Simulation summary

[DD-PBE0 on HSE06 geometries] HfO2 [Pca2_1], Si_{Hf}-Zr_{Hf} complex, charge -1, spin 1/2, about C1 symmetry, nucleus: O with 1 Si at 1.68 Å and 2 Hf at 2.17 to 2.22 Å, 1.68 Å from the atom with the most spin (remark: the electron may be partly the host's own): ¹⁷O Fermi contact term = -67.2 MHz, ¹⁷O anisotropic hfi parameter (A∥ − a)/2 = -10.6 MHz, ∫(ρ↑ − ρ↓) dV over the atom's Voronoi cell = 0.066 electrons